Simulation summary

| crystal | symmetry | case | functional | remark | result |
|---|---|---|---|---|---|
| Cu2 Hg1 O4 | No. 88 | N on the O site (NO), equilibrated with the crystal's decomposition phases | r2SCAN with HSE06 band edges | - | energy of formation for net charge +1 with the electron chemical potential at the VBM 3.89 eV; energy of formation for net charge 0 with the electron chemical potential at the VBM 4.52 eV; energy of formation for net charge -1 with the electron chemical potential at the VBM 6.06 eV |
| Lu2 O4(010) surface | No. 12 | top layer LuO<sub>2</sub>, then LuO<sub>2</sub>, from the bulk band edges | HSE06 | - | conduction band minimum below the vacuum level -0.2 eV |
| AgAsTeO6 | P-31c | Sr on Ag's site, in equilibrium with the phases into which the crystal would decompose | r2SCAN with HSE06 band edges | further charges may be stable | energy of formation for net charge +1 with the electron chemical potential at the VBM -0.82 eV; energy of formation for net charge 0 with the electron chemical potential at the VBM 1.23 eV |
| β-gallium(III) oxide | No. 12 | S on the O site neighboring an interstitial H atom (S<sub>O</sub>–H<sub>i</sub>) | r2SCAN | - | association energy (positive means attraction) for (S<sub>O</sub>–H<sub>i</sub>)<sup>•••</sup> formed from S<sub>O</sub><sup>••</sup> + H<sub>i</sub><sup>•</sup> -0.52 eV; association energy (positive means attraction) for (S<sub>O</sub>–H<sub>i</sub>)<sup>•</sup> formed from S<sub>O</sub><sup>×</sup> + H<sub>i</sub><sup>•</sup> 0.00 eV |
| baddeleyite (zirconium dioxide) | - | interstitial Al atom (Al<sub>i</sub>) | r2SCAN with HSE06 band edges | further charges may be stable | luminescence band width at 300 K for capture of a hole by the defect with charge +2 0.65 eV |
| Cs3 Li1 O16 Ti7 | No. 1 | N on the O site (NO), 1a site, fractional coordinates 0.45, 0.33, 0.58, growth limit where the defect forms most readily | r2SCAN with HSE06 band edges | further charges may be stable | energy of formation for net charge +3 with the electron chemical potential at the VBM -2.35 eV; energy of formation for net charge +2 with the electron chemical potential at the VBM -0.86 eV; energy of formation for net charge +1 with the electron chemical potential at the VBM 0.79 eV; energy of formation for net charge 0 with the electron chemical potential at the VBM 2.46 eV; energy of formation for net charge -1 with the electron chemical potential at the VBM 4.06 eV |
| Ca<sub>3</sub>WO<sub>6</sub> (tricalcium tungstate) | No. 148 | Li on the Ca site (LiCa) | r2SCAN with HSE06 band edges | - | luminescence band width at 300 K for capture of an electron by the defect with charge 0 0.75 eV |
| Ag2 Cd1 S2 Se2 Si1(001) surface | No. 5 | top layer a half-occupied layer of Cd, then Se, from the bulk band edges | r2SCAN | - | IP 5.6 eV |